Calculated properties

We ran RPBE//r2SCAN+rVV10 on the reaction SiH3CH3(g) + H* → SiH2CH3* + H2(g) (exchange with a surface group; the two bonds swap partners) at a surface Si atom on (2×1) phase of H-capped Si(001) (calculated in a cell of 2.36 square nanometers) (remark: not checked against measurements) and found that its activation barrier (from the adsorbed state) is 2.62 eV, its transition-state energy (relative to the separated reactants) is 2.81 eV, its reverse barrier (from the adsorbed products) is 2.60 eV and its overall barrier (largest rise from any state to a later one, desorption included) is 2.81 eV. When the ligand transfer F* + SiHCl(CH3)2 → Cl* + SiHF(CH3)2, which hands Cl to a top Si atom (originally bonded to 3 O and 1 F) on a-SiO2 surface, F surface density 4.1 nm⁻² (simulation cell with a 1.45 nm² cross-section parallel to the surface) is calculated with rev-vdW-DF2//r2SCAN+rVV10 (remark: r2SCAN+rVV10 missed its lab check on barriers; one patch of a glass that a learned potential made), the activation barrier (from the adsorbed state) is 1.72 eV, the transition-state energy (relative to the separated reactants) is 1.32 eV, the reverse barrier (from the adsorbed products) is 1.34 eV and the overall barrier (largest rise from any state to a later one, desorption included) is 1.72 eV.